{"formula": "Al₆Re", "sg": "Cmcm, no. 63", "case": "0.2 at.% Al-rich", "xc": "PBEsol + transition-state theory with r2SCAN vibrations", "remark": "the same calculation in r2SCAN missed its lab check on diffusion in compounds; a lower path may exist; may not be converged with the cell's size", "activation energy for net-transport (not tracer) diffusion of Re along the b axis at 300 °C [eV]": 4.19, "log10 of the mass-transport (non-tracer) diffusion coefficient of Re along the b axis in cm²/s at 100 °C": -58.9, "log10 of the mass-transport (non-tracer) diffusion coefficient of Re along the b axis in cm²/s at 300 °C": -39.2, "log10 of the mass-transport (non-tracer) diffusion coefficient of Re along the b axis in cm²/s at 400 °C": -33.7}